Computed values

r²SCAN, from the optical spectrum run on lanthanum aluminum oxide (La3Al4O7) (I4/mmm) finished: ħω_p (Drude) = 3.26 eV
r²SCAN, from the optical spectrum run on iridium germanide (IrGe) (Pnma) finished: ħω_p (Drude) = 5.11 eV
r²SCAN, from the optical spectrum run on Ba3Hg5 intermetallic (P63/mcm) finished: ħω_p (Drude) = 2.64 eV
r²SCAN, from the optical spectrum run on barium titanium oxide (Ba2Ti2O5) (P4/mmm) finished: ħω_p (Drude) = 1.74 eV
r²SCAN+rVV10, from the optical spectrum run on NaCl-type YTe finished: ħω_p (Drude) = 5.89 eV
r²SCAN+rVV10, from the optical spectrum run on AgCuZnAlSe4 (I-4) finished: ħω_p (Drude) = 2.24 eV
r²SCAN, from the optical spectrum run on ordered Na1.5Li1.5Ge (P63/mcm) finished: ħω_p (Drude) = 4.28 eV
r²SCAN, from the optical spectrum run on rubidium telluride (RbTe2) (I4/mmm) finished: ħω_p (Drude) = 6.62 eV
r²SCAN+rVV10, from the optical spectrum run on In3Se4 (R-3m), wavelength: 633, thickness: 10 finished: ħω_p (Drude) = 3.38 eV
r²SCAN, from the optical spectrum run on aluminum titanium nitride (AlTi4N5) (P3m1), wavelength: 800, thickness: 10 finished: ħω_p (Drude) = 3.97 eV
r²SCAN, from the optical spectrum run on SrB5C (P4mm) finished: ħω_p (Drude) = 5.42 eV
r²SCAN, from the optical spectrum run on lithium calcium lanthanum telluride (Li5CaLaTe2) (P4/nmm) finished: ħω_p (Drude) = 2.34 eV
r²SCAN, from the optical spectrum run on In3O4 (Fd-3m) finished: ħω_p (Drude) = 3.08 eV
r²SCAN+rVV10, from the optical spectrum run on LiMgTaO3 (Imm2) finished: ħω_p (Drude) = 3.35 eV
r²SCAN, from the optical spectrum run on scandium zirconium titanium nitride (Sc3ZrTiN5) (R3m) finished: ħω_p (Drude) = 4.85 eV
r²SCAN, from the optical spectrum run on hcp Al (P63/mmc) finished: ħω_p (Drude) = 12.76 eV; vs expt.: Al (Fm-3m): plasma energy 14.8 eV
r²SCAN, from the optical spectrum run on TiPd3Pt4 intermetallic (I4/mmm) finished: ħω_p (Drude) = 4.19 eV
r²SCAN, from the optical spectrum run on barium lanthanum oxide (BaLa4O6) (C2/m) finished: ħω_p (Drude) = 2.33 eV
r²SCAN, from the optical spectrum run on iron cobalt silicide (FeCo3Si8) (Pm-3m) finished: ħω_p (Drude) = 5.62 eV
r²SCAN, from the optical spectrum run on NiPd2ZnAl2 intermetallic (Pmc21) finished: ħω_p (Drude) = 5.88 eV
r²SCAN, from the optical spectrum run on barium oxide (Ba15O14) (R-3m) finished: ħω_p (Drude) = 1.19 eV
r²SCAN, from the optical spectrum run on Ca2Nd2TeSe3 (I4/mmm) finished: ħω_p (Drude) = 4.44 eV
r²SCAN, from the optical spectrum run on Sc3SeS3 (Cm), wavelength: 1000, thickness: 10 finished: ħω_p (Drude) = 2.11 eV
r²SCAN, from the optical spectrum run on CaPtBi (F-43m) finished: ħω_p (Drude) = 4.49 eV
r²SCAN, from the optical spectrum run on C8H8Br (C222) finished: ħω_p (Drude) = 4.32 eV
r²SCAN, from the optical spectrum run on aluminum titanium oxide (AlTi2O4) (Fd-3m) finished: ħω_p (Drude) = 1.69 eV
r²SCAN, from the optical spectrum run on Ba8O7 (R-3m) finished: ħω_p (Drude) = 1.76 eV
r²SCAN, from the optical spectrum run on beta1-Cu3Al finished: ħω_p (Drude) = 9.29 eV
r²SCAN, from the optical spectrum run on layered perovskite Sr2MoO4 (I4/mmm) finished: ħω_p (Drude) = 2.40 eV
r²SCAN, from the optical spectrum run on Ta2Zn3Al14Ge (R-3m) finished: ħω_p (Drude) = 4.34 eV
r²SCAN, from the optical spectrum run on Ti3Si2N6 (P-3m1) finished: ħω_p (Drude) = 3.23 eV
r²SCAN+rVV10, from the optical spectrum run on indium tantalum tungsten oxide (In2TaW3O12) (Pn-3m) finished: ħω_p (Drude) = 3.59 eV